{"compound": "Cu segregated at the Σ9 (114)[1-10] symmetric tilt grain boundary in fcc Rh", "system": "segregation site: most open Rh, boundary area per solute atom = 1.23 nm²", "method": "r²SCAN", "remark": "this method missed its lab check", "segregation energy relative to a substitutional site in bulk Rh (negative = favorable segregation) [eV]": -0.17}